Computed values

| formula | space group | functional | interband ε2 at 3 eV | interband ε2 at 5 eV |
|---|---|---|---|---|
| InZn6La2 | P-3m1 | r2SCAN meta-GGA | 12 | 6.0 |